1. gas-phase ion-pair formation e⁻ + ZnH(OEt) → Zn(OEt)⁺ + H⁻ + e⁻: CCSD(T)//ωB97X-D3(BJ) (remark: not checked against measurements) 0 K thermochemical threshold energy 10.84 eV
2. Al2O3 on (0001)-oriented Al0.25Ga0.75N, O atom (bonded to 3 Al at 1.79 to 2.02 Å; 2.0 Å from the defect's centre; 4.1 Å into the amorphous Al2O3 from the interface at the Ga face (0001) of Al0.25Ga0.75N) at an O vacancy (charge 0; 4.8 Å into the amorphous Al2O3 from the interface at the Ga face (0001) of Al0.25Ga0.75N) in a stack: HSE06 ΔSCF (remark: atoms' shifts narrowly missed their lab check; one small model of the interface; the glass has partly ordered; atoms move off their sites) ΔEB(O 1s) relative to the same atom in the defect-free system 0.68 eV